Computed values

* (Fe_Ti–V_O) defect associate at the 180° domain wall lying in the (110) plane of tetragonal PbTiO<sub>3</sub>, a and b constrained to the SrTiO<sub>3</sub> lattice, +1 charge state, sites at (0.5, 0.5, 0.5) and (0.5, 0.5, 0) in units of the non-polar reference cell, wall area per defect 91 Å²: HSE06 on r2SCAN+rVV10 geometries (remark: not checked against measurements; may not be converged with the cell's length) pristine-wall migration barrier for the same area of wall 0.432 eV